Within r2SCAN on r2SCAN+rVV10 geometries, a Si atom (in CH3Cl2Si; bonded to C and 2 Cl, and to Si of the surface) of reacted SiMeCl3 (split into CH3Cl2Si (on Si) and Cl (on Si)) on clean Si(100)-p(2×2) surface with asymmetric dimers (surface coverage 0.85 nm⁻²) (remark: other products may be lower) is found to have a Bader charge on Si in the ground state of 1.95 e, a q_Bader(Si) with the core hole (hole charge included) of 1.14 e and a number of electrons gained by the adsorbate on core-hole formation from Bader analysis, which overestimates the charge transfer of 0.66.
Within r2SCAN on r2SCAN+rVV10 geometries, a surface Si atom (bonded to 4 O, and to O of the adsorbate; 1.5 Å below the adsorbate-free surface's top heavy atom) beside intact adsorbed EtCOOH on dehydrated a-SiO2 (strained, exposed Si sites, 1.4 free OH nm⁻²) (surface coverage 0.69 nm⁻²) (remark: one small patch, and a learned potential made the glass; the surface is metastable, as it has a lower form; at best metastable, as a reacted form is lower) is found to have a Bader charge on Si in the ground state of 3.23 e and a q_Bader(Si) with the core hole (hole charge included) of 3.37 e.
Within r2SCAN, an yttrium atom occupying a silicon lattice site in beta-Si3N4 [P63/m, #176] (charge -1, atom: Si with 4 N at 1.65 to 1.74 Å, 3.2 Å from the defect) is found to have a ground-state Bader charge of Si of 3.09 e and a Bader charge difference Δq of Si (defective minus pristine crystal) of 0.01 e.